Simulation summary

At the PBE level, a (100) slab of LiC (Immm) (d_slab = 9.1 Å) shows an E_vac − E_VBM of 5.99 eV. According to PBE, the (100) surface of PbMgO2 (P4/nmm) (8.0 Å film) has an E_vac − E_VBM of 4.42 eV. According to LDA, a (11-20) slab of N-phase NaNbO3 (d_slab = 11.0 Å) has an E_vac − E_VBM of 6.67 eV. According to PBEsol, a (110) slab of vacancy-ordered double perovskite Cs2PtBr6 (d_slab = 3.8 Å) has an E_vac − E_VBM of 6.26 eV. At the PW91 level, the (100) surface of Sc2O3 (C2/m) (16.9 Å film) shows an E_vac − E_VBM of 6.58 eV. At the LDA level, a (110) slab of Sc3Ga2N5 (I4/mmm) (d_slab = 6.6 Å) shows an E_vac − E_VBM of 4.32 eV. According to PBEsol, the (110) surface of LaSO (Cmce) (8.0 Å film) has an E_vac − E_VBM of 3.65 eV. According to LDA, a 2D slab of Tl2O (R-3m) (3-layer slab) has an E_vac − E_VBM of 5.04 eV. At the PBE+D3(BJ) level, a (11-20) slab of Al3Sb2As (P3m1) (d_slab = 8.6 Å) shows an E_vac − E_VBM of 4.99 eV. According to LDA, a (0001) slab of InCu3O2 (R-3m) (d_slab = 6.5 Å) has an E_vac − E_VBM of 5.01 eV. According to PBEsol, a (11-20) slab of CdMgTe2 (P3m1) (d_slab = 4.6 Å) has an E_vac − E_VBM of 5.85 eV. According to PBEsol, a (11-20) slab of Ga4AlP2As3 (R3m) (d_slab = 5.9 Å) has an E_vac − E_VBM of 5.22 eV. According to PBE, a (001) slab of huebnerite MnWO4 (d_slab = 7.5 Å) has an E_vac − E_VBM of 5.27 eV. At the PBE level, a (010) slab of Ag2O3 (Fdd2) (d_slab = 12.9 Å) shows an E_vac − E_VBM of 6.62 eV. According to SCAN, a (110) slab of BeZnSe2 (I-42d) (d_slab = 9.7 Å) has an E_vac − E_VBM of 6.17 eV. According to LDA, a (110) slab of In2PAs (I-42d) (d_slab = 8.4 Å) has an E_vac − E_VBM of 5.15 eV. According to PBE+D3(BJ), a 2D slab of Hf2Zr3S10 (C2/m) (2-layer slab) has an E_vac − E_VBM of 6.35 eV. According to r²SCAN+D3(BJ), a 2D slab of In2TeSe (P63mc) (number of layers: 1) (remark: doubtful) has an E_vac − E_VBM of 5.61 eV. At the PBEsol level, a (100) slab of KLaTi2O6 (I-42m) (d_slab = 10.9 Å) shows an E_vac − E_VBM of 6.21 eV. At the HSE06@PBE level, a (110) slab of orthorhombic tridymite (SiO2) (C2221) (d_slab = 13.1 Å) shows an E_vac − E_VBM of 7.76 eV. In the lab, SiO2 (amorphous) shows an ionisation energy of 9.4 eV. According to PBE, the (110) surface of MoCoSi (F-43m) (7.8 Å film) has an E_vac − E_VBM of 4.74 eV. At the HSE06@PBE level, a 2D slab of Ge2SeTe (Pmc21) (2-layer slab) (remark: doubtful: the cells may differ in a second way, such as a distortion that only some of them made, so their differences needn't come from the stated change) shows an E_vac − E_VBM of 4.24 eV. According to HSE06@PBE, the (110) surface of Rb3BrI2 (P4/mmm) (12.1 Å film) has an E_vac − E_VBM of 5.76 eV. At the PBEsol level, a (11-20) slab of R8 Ge (R-3) (11.1 Å film with H-terminated surfaces) shows an E_vac − E_VBM of 4.24 eV.